DFT results

According to r2SCAN+rVV10, Cs2SrB3CN2 in C2 (remark: the magnetic order is undecided) has a largest atomic moment of 0.06 μB, a magnetisation of 0.03 T and a size of the spin polarisation at Fermi level of 19 %.
According to r²SCAN, AgBaNaSiO$_{4}$ in No. 82 has a formation energy of -2.36 eV per atom.
According to HSEsol, Cd$_{26}$AgSe$_{26}$At in No. 160 has a magnetic moment of 0.00 μB per atom.
According to r²SCAN, Sc$_{2}$O$_{2}$Se in No. 62 has a volume of 15.5 Å³ per atom.